Simulation summary

Within DFT-r2SCAN, Ta2TiCo9 in P-3m1, no. 164 (+1.5% biaxial strain in the (0001) plane) is found to have a relative change in the (0001) interplanar spacing of -0.771 %. Within DFT-r2SCAN, Ta5Pt in C2/m, no. 12 is found to have a V/N of 17 Å³/atom. Within DFT-HSE06, Pb2AlTaO6 in R-3, no. 148 is found to have a θD from elastic constants of 459.1 K. Within HSE12s, Ti4Ta4CrMo in P-1 is found to have an average DOS within approximately ±0.4 eV of the Fermi level of 0.893 states/eV per atom and a mixing enthalpy with respect to C2/m Ti2Ta2Mo and C2/m Ti2Ta2Cr of 8.423 meV/atom.